Calculated properties

Within HSE06 + one-dimensional multiphonon theory, Ca on Hf's site in monoclinic HfO2 (space group P21/c) (net spin 1 μB at charge -1 and 0 μB at charge -2) (remark: one charge is never the lowest (negative U); the host also self-traps holes; from an extrapolated curve; near or past the s-wave limit, so it only shows fast capture; such values missed their lab check badly, and real capture can be far faster) is found to have a direct multiphonon capture cross-section at 300 K (hole capture at charge -2) of 4.1e-12 cm², a direct multiphonon capture cross-section at 150 K (hole capture at charge -2) of 9.2e-12 cm², a direct multiphonon capture cross-section at 450 K (hole capture at charge -2) of 2.4e-12 cm², a direct multiphonon capture coefficient at 300 K (hole capture at charge -2) of 2.7e-05 cm³/s and an activation energy of the capture cross-section near 300 K (hole capture at charge -2) of -0.03 eV.

Within r2SCAN molecular dynamics, the N PKA in trisilicon tetranitride (Si3N4) (β-Si3N4 structure, single trajectory of a PKA given 17.2 eV, initially on a threefold axis and coordinated by 3 Si, 182-atom supercell, T = 0 K, recoil direction [0.03 -0.27 0.24 1], 41° from the direction to a bonded neighbor, impact parameter 0.9 Å with the N atom 2.7 Å ahead) is found to have a distance of the struck atom from its site (at 27.54 fs) of 1.81 Å, a distance of the struck atom from its site (at 38.78 fs) of 2.07 Å, a distance of the struck atom from its site (at 59.83 fs) of 2.14 Å, a distance of the struck atom from its site (at 87.72 fs) of 1.96 Å, a distance of the struck atom from its site (at 129.83 fs) of 1.82 Å and a distance of the struck atom from its site (at 195.26 fs) of 2.24 Å.

gaseous Ru(PH3) (name: (phosphine)ruthenium) was studied in ωB97M-V//ωB97X-D3(BJ) (remark: not checked against measurements; a species has a lower, rearranged form; spin-contaminated), where its vertical electron affinity equals 0.32 eV.

A Ga atom (bonded to 4 O; 2.65 Å from the defect) at interstitial H (charge -1; as H on metal; nearest metals Ga at 1.7 Å, Zn at 1.9 Å, Ga at 2.4 Å, Ga at 2.6 Å and Ga at 3.2 Å) in a-InGaZnO4 (cooling rate 3 K/ps) was studied in r2SCAN (remark: not checked against measurements; a learned potential made the glass; usually not the lowest form at this charge; without the cell's charged background, about 0.2 eV higher per unit of positive charge; with the core hole its sign may differ), where its initial-state Ga 1s binding-energy shift (relative to its element's mean in the defect-free film) equals 0.18 eV and its initial-state Ga 1s binding-energy shift (relative to the same atom without the defect) equals -0.05 eV.

Within RPBE, Cu self-diffusion along the coincidence interface of Cu(111) with N-terminated TiN(111) (commensurate 4:3 interface supercell, rotated 30°, TiN strained -2.4%/-2.4%) (remark: the same calculation in r2SCAN missed its lab check; an idealized interface; may depend on the cell's width) is found to have an activation energy including any defect formation (along [-101]) of 0.51 eV, an activation energy including any defect formation (along [1-21]) of 0.51 eV and an activation energy in the easiest direction minus the bulk's of -1.18 eV.

Within rev-vdW-DF2, cyclo-CH2CH2CHCHCH_ads at the W(110) surface (remark: this method missed its lab check) is found to have a formation energy (against CH4(g) and H2(g)) of 3.30 eV.

tetragonal (P42/nmc) ZrO2 with La on 12.5% of the cation sites and compensating vacancies on 3.12% of the O sites (clamped to the polar phase's (111) plane at +2% biaxial strain, in its own lowest orientation, one quasi-random Zr28La4O62 cell) was studied in r2SCAN+rVV10 (remark: the tetragonal cell is distorted, and is tetragonal only on average), where its mean Bader charge of La equals 2.15 e, its mean Bader charge of Zr equals 2.68 e and its mean Bader charge of O equals -1.35 e.

Within transition-state theory on r2SCAN+rVV10, the reaction Si-O + H2O → Si-OH + H-O of one molecule with one Si-O bond in Al2SiO5 (amorphous) (single typical site, bond length 1.66 Å, target Si coordination: 4 O, leaving O coordination: 1 Si and 2 Al, angles to the bond at O: 106°, 116°) (remark: not checked against measurements; a learned potential made the glass; other bonds change too; the highest of 2 saddles; includes the molecule's move from another atom, where it may react more easily; rough, as the saddle's unstable mode wasn't resolved; the attacked bond doesn't fully break; a higher saddle may lie on the way; no tunnelling or back reaction) is found to have a log10 of the prefactor in s⁻¹ (including the zero-point term, 25 °C) of 14.2, a log10 of the prefactor in s⁻¹ (including the zero-point term, 400 °C) of 13.8 and a log10 of the prefactor in s⁻¹ (including the zero-point term, 900 °C) of 13.8.

Within PBEsol + transition-state theory with r2SCAN vibrations, the Al vacancy on Al-terminated Cmmm Al2Ti(001) (energetically favored termination of the ideal surface, Miller indices for a < b) (remark: the same calculation in r2SCAN missed its lab check on pure metals' adatoms; this ideal face wouldn't be stable in equilibrium) is found to have a log10 of the defect's own diffusion coefficient in cm²/s at 300 °C (along [100]) of -5.7, a log10 of the surface mass-transport diffusivity δD in cm³/s at 100 °C (along [100], stoichiometric crystal) of -24.0, a log10 of the surface mass-transport diffusivity δD in cm³/s at 300 °C (along [100], stoichiometric crystal) of -19.3 and a log10 of the surface mass-transport diffusivity δD in cm³/s at 400 °C (along [100], stoichiometric crystal) of -18.0.

Within r2SCAN+rVV10//rev-vdW-DF2, CHC(O)CH2O* → CHC(O)CHO* + H* on Cu(111) (remark: not checked against measurements) is found to have a reaction energy (each species adsorbed separately) of 0.43 eV.

Within r2SCAN ΔSCF on r2SCAN+rVV10 geometries, a surface Zn atom (bonded to 3 O, and to Cl of the adsorbate; 1.3 Å below the adsorbate-free surface's top heavy atom) beside reacted SiCl4 (split into Cl3Si (on O) and Cl (on Zn)) on hydroxylated wurtzite ZnO(0001) with a bridging OH density of 5.6 × 10¹⁴ cm⁻² (adsorbed at an areal density of 0.92/nm²) (remark: its lab check passed, but had no case like this; the slab has an unscreened polarization field; the slab's own field lowers the top's lines by roughly 0.2 eV against the substrate's; its calibration, in a metal, may not carry over; other products may be lower) is found to have a core-level Zn 2p3/2 binding energy (from the vacuum level of the adsorbate-free surface, calibrated to one measured line) of 1024.12 eV.

the reaction Ru(EtCp)(dmpd)* → Ru(cyclo[C(CHCH3)CHCHCHCH])(dmpd)* + H* on Ru(0001) precovered with 10.1 H per nm² (1.59 nm² cell, dmpd: 2,4-dimethylpentadienyl) was studied in RPBE//rev-vdW-DF2 (remark: the search may have missed a lower arrangement of the layer; any barrier to entering the layer is left out), where its energy of the transition state relative to the gas-phase reactant equals 1.63 eV.